Computed values

[GGA-PBEsol] B2NP (Pmc21), (110) surface, 12.5 Å film: surface formation energy = 0.59 J m⁻²
[BLYP] Sn₃PdBa, (100) film, about 10 Å thick (remark: doubtful): density of states within about 0.2 eV of the Fermi energy = 0.446 states/eV per atom
[r²SCAN] CoAl6Ge2 (P31m), neutral Al vacancy (10-fold site), 27-atom cell: average outward relaxation of the first-neighbor shell around the defect = -0.185 Å, maximum displacement of a host atom from its unrelaxed position = 0.624 Å
[optB88-vdW] baryte (BaSO₄), (100) surface, 13.3 Å film (remark: doubtful: it includes the strain energy of another functional's geometry): surface formation energy = 0.93 J m⁻²
[rMS-RPBEl] CoNbB₂ (No. 62): density of states within about 0.4 eV of the Fermi energy = 0.507 states/eV per atom
[r²SCAN] ordered CdS₀.₇₅Se₀.₂₅ (No. 31), (010) surface, 14.4 Å film: IP = 6.08 eV
[HSE] TiAuAl (P-6m2), (11-20) surface, 8.7 Å film: density of states within about 0.2 eV of the Fermi energy = 0.596 states/eV per atom
[GGA-PBEsol] K3Na3Cd3SnPb2S12 (C2) (remark: doubtful: it relaxed to a cell whose proportions differ from the given one's by over 8%): hole conductivity effective mass (directional harmonic mean) = 0.867 m_e, median of the optical transition energies = 5.057 eV, energy of mixing ΔE_mix (reference states: KNaCdSnS₄ and KNaCdPbS₄, both in space group I4̄) = 0.142 meV atom⁻¹
[GGA-PBEsol] RhZrMg₂ (No. 99), (110) surface, 6.9 Å film: density of states within about 0.2 eV of the Fermi energy = 0.739 states/eV per atom
[mBEEF] CuFe₂Zr₃ (No. 123), (110) surface, 8.8 Å film: density of states within about 0.2 eV of the Fermi energy = 0.791 states/eV per atom
[r²SCAN] YbAl2Ge2 (P-3m1), (0001) surface, 6.7 Å film (remark: doubtful): film thickness (nucleus to nucleus) = 4.724 Å
[MS1] ordered Sn₀.₃₇₅Ge₀.₂₅Si₀.₃₇₅ (No. 25), neutral antisite tin on the germanium sublattice (SnGe) (site 1 of 2), 32-atom cell, from the pure elements (remark: doubtful: it includes the strain energy of another functional's geometry): formation enthalpy = 0.13 eV
[HSE] Pd₆AgYO₈ (No. 200): calculated maximum gap around the Fermi energy = 0.520 eV, calculated energy gap between occupied and unoccupied states = 0.520 eV
[GGA-PBEsol] Ni₃Co₄Ir (No. 156), (112̄0) surface, 6.3 Å film: electron work function = 4.64 eV
[HSE] Sr2CuSi2O7 (P-421m): elastic tensor component C44 = 33.95 GPa, largest on-site spin moment = 0.789 Bohr magnetons, νH = 0.297, longitudinal wave speed cL in a polycrystal = 6.169 km s⁻¹, transverse sound velocity vt of the polycrystalline aggregate = 3.314 km s⁻¹, Debye temperature ΘD from the average sound velocity = 457.5 K
[GGA-PBEsol] RhAsS (No. 198), (110) surface, 12.2 Å film: surface formation energy = 1.74 J m⁻²